Calculated properties

At the HSE06 on r²SCAN geometries level, a hydroxyl's O at interstitial H (charge +1) in amorphous In-Ga-Zn-O (In:Ga:Zn = 3:2:1) (remark: such values missed their lab check; a learned potential made the glass; some sites include a lasting rearrangement of the glass) shows a size of the quadrupole coupling C_Q of ¹⁷O (mean over the 8 sites where it's bonded to 2 In and 1 Ga) of 5.18 MHz, a size of the quadrupole coupling C_Q of ¹⁷O (mean over the 4 sites where it's bonded to 2 In and 1 Zn) of 5.16 MHz and a size of the quadrupole coupling C_Q of ¹⁷O (mean over the 5 sites where it's bonded to 1 In and 1 Ga) of 6.03 MHz. At the DFT (PBEsol) level, Zn randomly substituted for Ru in ruthenium monoaluminide [Pm-3m] (6.1 per 100 lattice sites, or 12% of the Ru sites) shows a density of 7.71 g/cm³ and a volume change from the perfect crystal with as many sites (uncertain by 0.5 points or more) of 0.9 %. At the HSE06 on r²SCAN geometries level, a Ga atom (bonded to 4 O at 1.78 to 1.90 Å) (the higher in coupling of 2 such) in amorphous gallium zinc oxide with an atomic Ga:Zn ratio of 2:1 (defect-free, quenched sample 7) (remark: such values missed their lab check; a learned potential made the glass; the sign means little, as η is near 1) shows a quadrupole coupling C_Q of ⁷¹Ga of 31.8 MHz. At the PBEsol on HSE06 geometries level, a defect pair of substitutional C and a Ge vacancy in diamond-cubic germanium [Fd-3m] (at the measured lattice, charge -3, spin 1/2, about Cs symmetry, nucleus: Ge with 4 Ge at 2.45 Å, 6.43 Å from the atom with the most spin, mean of 3 alike) shows a net spin on the atom (in its Voronoi cell) of 0.010 electrons. According to DFT (r2SCAN), the Cu-O pair (Cu on Rh's site and interstitial O) in Rh [Fm-3m] (108-site supercell, 4.20 Å apart, sharing 1 host neighbour, O beside 4 Rh) (remark: not checked against measurements) has a binding energy (positive if they attract) of 0.057 eV. At the DFT (r2SCAN) level, an In atom (bonded to 6 O at 2.07 to 2.29 Å) in amorphous In-Ga-Zn oxide (In:Ga:Zn = 10:1:1) (defect-free, quenched sample 6) (remark: such values missed their lab check, which had only other elements; a learned potential made the glass) shows a quadrupole coupling C_Q of ¹¹⁵In of -159 MHz and a field-gradient asymmetry η of 0.60. At the DFT (PBEsol) level, the palladium impurity atom on the (111) facet of copper [Fm-3m] (unreconstructed, with the A step (close-packed, with a square microfacet), on the vicinal (557) surface with terraces 12.4 Å wide, one Pd per 7.6 Å of step, with Pd as an adatom on the terrace, in an fcc hollow) shows a height above the unrelaxed terrace of 1.85 Å and a shortest Pd-Cu distance of 2.43 Å. According to harmonic transition-state theory on RPBE//rev-vdW-DF2, the reaction CH$_3$CH$_2$OH* + O* → CH$_3$CH$_2$O* + OH* on Ru(0001) precovered with 9.8 O per nm² (1.02 nm² cell) (remark: a lower minimum lies just before the saddle) has a log10 of the forward rate constant in s⁻¹ (200 °C, per site at unit coverages) of 8.9, a log10 of the forward rate constant in s⁻¹ (300 °C, per site at unit coverages) of 9.5 and a log10 of the forward rate constant in s⁻¹ (400 °C, per site at unit coverages) of 10.0. According to HSE06-D3(BJ)//r²SCAN+rVV10, the reaction Ga(C2H5)* + F* + Zn(C2H5)2(g) → Ga(C2H5)2* + ZnF(C2H5)(g) at a top Ga atom (originally bonded to 5 F) on GaF$_3$(01-12) at its fivefold site (2.01 nm² cell) (remark: not checked against measurements; a state may be metastable) has a reaction energy of the ligand's uptake of 0.73 eV. According to DFT (r2SCAN), an In atom (with a share of the trapped electrons; neighbours O at 2.09, 2.24, 2.32, 2.36 and 2.43 Å; nearest metal Ga at 2.66 Å; 1.85 Å from the defect) at an O vacancy (charge 0; the missing O was bonded to 2 In and 2 Ga; nearest metals Ga at 1.6 Å, In at 1.8 Å, In at 2.5 Å, Ga at 2.8 Å and Zn at 2.9 Å) in amorphous In-Ga-Zn-O (In:Ga:Zn = 2:3:1) (remark: not checked against measurements; a learned potential made the glass; with the core hole its sign may differ) has an initial-state In 1s binding-energy shift (relative to its element's mean in the defect-free film) of 0.44 eV and an initial-state In 1s binding-energy shift (relative to the same atom without the defect) of 0.54 eV. According to DFT (r2SCAN), an In atom (bonded to 6 O at 2.03 to 2.47 Å) in amorphous In-Ga-Zn-O (In:Ga:Zn = 5:1:3) (defect-free, quenched sample 6) (remark: such values missed their lab check, which had only other elements; a learned potential made the glass) has a quadrupole coupling C_Q of ¹¹⁵In of -270 MHz and a field-gradient asymmetry η of 0.59. At the DFT (PBEsol) level, the band of the bend of OH bonded to Si (mixed with the Si-O stretch of OH bonded to Si; motion of the slab's own bonds; the lower in wavenumber of 2 such; one mode per cell) at the reacting site before the step O-H* + O-MoO2Cl* → (O)2MoO2* + HCl (earlier: MoO2Cl2 binds at O-H and loses Cl as HCl) on 2×1-reconstructed (100) face of silicon with each row consisting of identically oriented OH–Si–Si–H dimers (1.2 nm² cell) (remark: not checked against measurements; another conformer than in r2SCAN+rVV10) shows an infrared intensity (per cell, field normal to the surface) of 1.7 km/mol. According to transition-state theory on r²SCAN+rVV10, the etch step (*O)SiF3 + Cl2(g) → *OCl + SiClF3(g) (Cl2 breaking the last Si-O back bond; once the site has reacted with 2 HF) on NH$_2$-terminated α-cristobalite SiO$_2$(101) at 4.9 NH$_2$ nm⁻² (1.63 nm² cell) (remark: this method missed its lab check on barriers; a lower path may exist; the surface is metastable, as it has a lower form) has a log10 of the rate of crossing the barrier in s⁻¹ (from the gas at 1 Torr, per free site, 25 °C) of -43.6, a log10 of the rate of crossing the barrier in s⁻¹ (from the gas at 1 Torr, per free site, 250 °C) of -24.1, a log10 of the rate of crossing the barrier in s⁻¹ (from the gas at 1 Torr, per free site, 600 °C) of -13.6, a log10 of the rate constant of crossing the barrier in s⁻¹ (from the adsorbed state, 25 °C) of -41.7, a log10 of the rate constant of crossing the barrier in s⁻¹ (from the adsorbed state, 250 °C) of -18.6 and a log10 of the rate constant of crossing the barrier in s⁻¹ (from the adsorbed state, 600 °C) of -6.3. According to r²SCAN+rVV10//rev-vdW-DF2, the reaction Ni(iPr-dad)2* → Ni(CH3CH(CH3)NCHCHNC(CH3)CH3)(iPr-dad)* + H* on Ni/Si-terminated NiSi(010) (axes b < a < c) (iPr-dad: 1,4-diisopropyl-1,4-diazabutadiene) (remark: the same calculation in rev-vdW-DF2 missed its lab check) has an activation barrier from the adsorbed reactant of 1.15 eV and an energy of the transition state relative to the gas-phase reactant of -2.74 eV. According to CCSD(T)//ωB97X-D3(BJ), the reaction of PtF$_6$ with HCl to form PtClF$_5$ and HF in the gas phase (remark: the same calculation in ωB97M-V missed its lab check on activation energies; a large T1 diagnostic; strong spin-orbit coupling is left out; its basis overbinds saddles with such heavy atoms, so the barrier is probably too low) has a transition-state enthalpy at 298 K (relative to the separated reactants, triplet path, step 2 of 2) of -18.5 kJ/mol. At the HSE06 ΔSCF level, an O atom (bonded to 2 Al at 1.77 to 1.88 Å and 1 Ga at 1.85 Å; 4.7 Å from the defect's centre; 0.5 Å into the amorphous Al2O3 from the interface) at an O vacancy (charge 0; 1.4 Å into the amorphous InGaZn4O7 from the interface) in a stack of amorphous Al$_2$O$_3$ film on amorphous InGaZn$_4$O$_7$ (remark: atoms' shifts narrowly missed their lab check; one small model of the interface) shows a core-level O 1s binding-energy shift (relative to the mean line inside the amorphous Al2O3 without the defect) of 0.74 eV. At the G0W0@ωB97X-D3(BJ)//ωB97X-D3(BJ) level, gaseous B(NMe2) (name: (dimethylamido)boron) shows a binding energy of occupied level 7 (counted from the highest, with levels of like energy grouped) of 17.9 eV. At the rev-vdW-DF2 level, the Pt adatom on single-layer 1T-ZrS$_2$ (remark: the same calculation in r2SCAN+rVV10 missed its lab check on barriers) shows a hopping diffusion barrier in the easiest direction of 0.623 eV. At the hybrid DFT (HSE06) level, a defect pair of Al incorporated on the Zr sublattice and C incorporated on the O sublattice in monoclinic zirconium oxide [P2$_1$/c] (charge +2, spin 1/2, on the O site with 3 Zr at a mean 2.09 Å, about C1 symmetry, nucleus: O with 1 C at 1.34 Å and 2 Zr at 2.10 to 2.36 Å, 1.34 Å from the atom with the most spin) shows an isotropic ¹⁷O hyperfine coupling a of -10.3 MHz, an axial ¹⁷O hyperfine coupling b (A∥ = a + 2b) of -18.6 MHz, a quadrupole coupling eQVzz/h of ¹⁷O of -6.96 MHz, a field-gradient asymmetry η of 0.59, a net spin on the atom (in its Voronoi cell) of 0.110 electrons and a net s spin on the atom (in its PAW sphere) of 0.002 electrons. According to HSE06 on r²SCAN geometries, an In atom (bonded to 6 O; 2.54 Å from the defect) at an O vacancy holding two H (charge +2; as one H on metal and a hydroxyl; the missing O was bonded to 2 In and 2 Zn; nearest metals Zn at 1.9 Å, In at 2.4 Å, Zn at 2.7 Å, In at 2.7 Å and Zn at 3.1 Å) in amorphous indium zinc oxide with an atomic In:Zn ratio of 1:2 (remark: such values missed their lab check, which had only other elements; a learned potential made the glass) has a quadrupole coupling C_Q of ¹¹⁵In of -150 MHz. At the ωB97M-V//ωB97X-D3(BJ) level, the gas-phase dissociative electron attachment e⁻ + PdF(acac) → Pd(acac) + F⁻ (acac: acetylacetonato) (remark: not checked against measurements) shows a thermochemical threshold energy at 0 K of 0.09 eV. According to ωB97M-V/C-PCM//B3LYP-D4, the acidic hydrolysis of the Si-Si bond of SiHF$_2$-SiH$_3$ (Si cluster model) by H$_3$O⁺(aq) (3 further explicit waters, etchant at 1 mol/L, associative path) (remark: this method missed its lab check; probably too high, as the hydronium must stay beside the bond) has a Gibbs energy of the reactant complex relative to the separated reactants (25 °C) of 40.2 kJ/mol, a Gibbs energy of the first transition state relative to the separated reactants (Si-O forms and H transfer, 25 °C) of 127.6 kJ/mol, a Gibbs energy of the intermediate relative to the separated reactants (adduct, 25 °C) of 95.7 kJ/mol, a Gibbs energy of the second transition state relative to the separated reactants (Si-Si breaks and H transfer, 25 °C) of 182.1 kJ/mol and a Gibbs energy of the product complex relative to the separated reactants (25 °C) of -65.4 kJ/mol. According to PBEsol ΔSCF on r²SCAN+rVV10 geometries, a surface Ta atom (bonded to 10 Ta, and to Ru of the adsorbate; level with the adsorbate-free surface's top heavy atom; one of 2 alike) beside the adsorbed product of the step RuCp2 → Ru(C5H5)* + C5H5* on bare Ta(110) surface (coverage 0.81 per nm²) (remark: its lab check passed, but had no case like this; the product may have lower forms) has a core-level Ta 4f7/2 binding energy (from the Fermi level, calibrated to one measured line) of 21.82 eV and a core-level Ta 4f7/2 binding-energy shift (relative to the substrate's own line) of 0.25 eV. At the hybrid DFT (HSE06) level, Au incorporated on the Mg sublattice in magnesium monoxide [Fm-3m] (charge +2, spin 1/2, about D4h symmetry, nucleus: O with 1 Au at 2.02 Å and 5 Mg at 2.15 to 2.26 Å, 2.02 Å from the atom with the most spin, mean of 4 alike) shows an isotropic ¹⁷O hyperfine coupling a of -8.06 MHz, an axial ¹⁷O hyperfine coupling b (A∥ = a + 2b) of -5.29 MHz, a quadrupole coupling eQVzz/h of ¹⁷O of -8.76 MHz, a field-gradient asymmetry η of 0.01, a net spin on the atom (in its Voronoi cell) of 0.025 electrons and a net s spin on the atom (in its PAW sphere) of 0.001 electrons. At the HSE06 on r²SCAN geometries level, an O atom (bonded to 1 In, 1 Ga and 1 Zn at 1.79 to 2.05 Å) in amorphous In-Ga-Zn-O (In:Ga:Zn = 5:1:6) (defect-free, quenched sample 6) (remark: such values missed their lab check; a learned potential made the glass) shows a quadrupole coupling C_Q of ¹⁷O of 5.28 MHz. According to r²SCAN with half a core hole, an O atom (neighbours Ga at 1.81 Å (which has 4 O), Ga at 1.90 Å (4 O), In at 2.13 Å (6 O); 3.4 Å from the defect) at an O vacancy (charge 0; the missing O was bonded to 1 In and 2 Ga; nearest metals In at 1.5 Å, Ga at 1.9 Å, In at 3.2 Å, Ga at 3.2 Å and Ga at 3.4 Å) in amorphous indium gallium oxide with an atomic In:Ga ratio of 2:1 (remark: such values missed their lab check; a learned potential made the glass; includes a lasting rearrangement of the glass) has a shift of the onset of the O K-edge absorption (relative to the same atom without the defect) of 0.50 eV and a shift of the centroid of the O K-edge absorption (relative to the same atom without the defect) of -0.06 eV. At the r²SCAN on HSE06 geometries level, a defect pair of W incorporated on the Hf sublattice and an O vacancy defect in ordered Hf$_{0.5}$Zr$_{0.5}$O$_2$ [Pc] (polar orthorhombic phase, Hf and Zr in alternate (001) planes, charge -1, spin 1/2, on the O site with 1 Hf and 2 Zr at a mean 2.11 Å, about C1 symmetry, nucleus: Zr with 6 O at 2.02 to 2.27 Å, 3.1 Å from the atom with the most spin) (remark: not checked against measurements; this charge is never the stable one; the ground state is unsure; the sign means little, as η is near 1) shows a quadrupole coupling eQVzz/h of ⁹¹Zr of -24.1 MHz. According to hybrid DFT (HSE06), a N interstitial in luzonite-type Ga$_{0.75}$Al$_{0.25}$As (an ordered alloy) (remark: a lower state may be missing; a charge may not be stable; this method missed its lab check) has a highest stable charge of 1 e. According to binary-encounter-Bethe (BEB) theory on G0W0 levels//ωB97X-D3(BJ), gaseous IrF3(NH2) (name: amidotrifluoroiridium) (remark: not checked against measurements) has an electron-impact ionization rate coefficient (Maxwellian electrons, kT = 2 eV) of 1.2e-16 m³/s, an electron-impact ionization rate coefficient (Maxwellian electrons, kT = 3 eV) of 1.3e-15 m³/s, an electron-impact ionization rate coefficient (Maxwellian electrons, kT = 5 eV) of 1e-14 m³/s and an electron-impact ionization rate coefficient (Maxwellian electrons, kT = 10 eV) of 6.3e-14 m³/s. At the RPBE level, Ru substituting for Cu at the coincidence interface of Al-terminated θ-CuAl$_2$(001) with Ta-terminated WC-type TaN(0001) (one solute atom per 1.08 nm², matched at 3:15 surface cells, rotated by 15°, TaN strained by 0.1% and -3.7%) (remark: not checked against measurements; an idealized interface, with no sites tried inside the TaN) shows a segregation energy from a substitutional site in bulk CuAl2 (negative if bound) (most stable site) of -0.56 eV. At the DFT (r2SCAN) level, Pt$_{i}$ migration in hexagonal lanthanum(III) oxide (path: the lowest for long-range travel within one plane, charge 0) (remark: a rival form or path lies close; not checked against measurements) shows a lowest principal value of the saddle's elastic dipole less the ground state's orientation average (positive if it expands the crystal) of -6.1 eV, a middle principal value of the saddle's elastic dipole less the ground state's orientation average (positive if it expands the crystal) of -1.5 eV and a highest principal value of the saddle's elastic dipole less the ground state's orientation average (positive if it expands the crystal) of 0.9 eV. At the optB86b-vdW on r²SCAN geometries level, Ga solute in hafnium(III) nitride [Fm-3m] (rich limits set by the pure elements or spontaneous vacancies, ignoring other compounds) (remark: the same calculation in r2SCAN missed its lab check) shows an equilibrium activation energy of diffusion by Hf vacancies, from its most stable site (Hf-rich) of 5.56 eV, an equilibrium activation energy of diffusion by N vacancies, from its most stable site (Hf-rich) of 3.23 eV, an equilibrium activation energy of diffusion by Hf vacancies, from its most stable site (N-rich) of 3.28 eV and an equilibrium activation energy of diffusion by N vacancies, from its most stable site (N-rich) of 7.59 eV.